First-principles data

Ni(111) slab with a NH$_{3}$ adsorbate layer (surface cell area 0.85 nm²) was studied in rev-vdW-DF2 (remark: not checked against measurements; at best metastable in rev-vdW-DF2), where its mean adsorption energy per adsorbate at 7.1 per nm² (negative values mean binding) equals -0.45 eV.
Within harmonic transition-state theory on rev-vdW-DF2, SiHN(C(CH$_{3}$)(NCH$_{3}$))(CH$_{3}$)* → SiN(C(CH$_{3}$)(NCH$_{3}$))(CH$_{3}$)* + H* on the Ru(0001) surface (remark: this method missed its lab check on barriers) is found to have a log10 of the rate constant of the forward reaction in s⁻¹ at 200 °C of 11.3, a log10 of the rate constant of the forward reaction in s⁻¹ at 300 °C of 11.6, a log10 of the rate constant of the forward reaction in s⁻¹ at 400 °C of 11.9 and a log10 of the backward rate constant in site⁻¹ s⁻¹ at 300 °C and unit coverages of 9.9.
An O atom (bonded to 2 In and 1 Ga at 1.97 to 2.21 Å) in amorphous indium gallium zinc oxide with an atomic ratio of In:Ga:Zn = 2:2:1 (sample 5, generated by quenching, no defect introduced) was studied in HSE06 on r2SCAN geometries (remark: such values missed their lab check; a learned potential made the glass), where its ¹⁷O quadrupolar coupling constant C_Q equals 1.38 MHz.
P21/c-Hf$_{0.5}$Zr$_{0.5}$O$_{2}$ (ε$_{xx}$ = ε$_{yy}$ = +2% referred to the polar phase's (001) plane, this phase's own lowest-energy orientation, one SQS realization, Hf$_{16}$Zr$_{16}$O$_{64}$) was studied in r2SCAN+rVV10 (remark: not checked against measurements), where its calculated energy band gap equals 4.30 eV.
Within LAK on r2SCAN geometries, interstitial H (charge 0; as H on metal; nearest metals Zn at 1.9 Å, In at 2.7 Å, Ga at 2.9 Å, Ga at 3.2 Å and In at 3.2 Å) in a-InGaZnO$_{4}$ (remark: not checked against measurements; a learned potential made the glass; the structure isn't a minimum in HSE06; this form is never the stable one in HSE06) is found to have a root-mean-square width of the entire electron spin resonance spectrum arising from indium, gallium and hydrogen hyperfine interactions of 21.5 mT, a residual In, Ga and H hyperfine-induced ESR width without the dominant nucleus (SD of the full spectrum about its centre) of 8.7 mT and a fractional spin participation ratio in a supercell of approximately 170 atoms of 0.025.
Within DFT-r2SCAN, TiBe (Pm-3m) (r2SCAN structure) is found to have a ballistic conductance per unit area across the (001) plane of 0.248 ×10¹⁵ S/m², a ballistic conductance per unit area across the (110) plane of 0.250 ×10¹⁵ S/m² and a ballistic conductance per unit area across the (111) plane of 0.251 ×10¹⁵ S/m².
The band of the Si-Si stretch of SiH3 bonded to Si (one mode per cell) at the reacting site after the step Si2H6(g) → Si2H5* + H* (at neighbouring atoms of two dimers in one row (bare Si and bare Ge)) on pristine Si(001)(2×1) (cell area 2.4 nm²) was studied in DFT-PBEsol (remark: the product may have lower forms), where its harmonic vibrational frequency equals 414 cm⁻¹.
A C atom (bonded to H and 2 C; one of 5 alike) of intact adsorbed aniline on fluorinated monoclinic HfO2(-111), with 18.3 F per nm² (coverage 0.76 per nm²) was studied in r2SCAN on r2SCAN+rVV10 geometries (remark: the surface is metastable, as it has a lower form; a bond of the surface opens), where its ground-state Bader charge of C equals -0.04 e, its C Bader charge (core-hole state, incl. hole charge) equals -1.24 e, its ΔN$_{Bader}$ of the adsorbate (core-hole state minus ground state, overestimates charge transfer) equals 0.10 and its spread of the C 1s initial-state shifts across like atoms (highest minus lowest) equals 0.29 eV.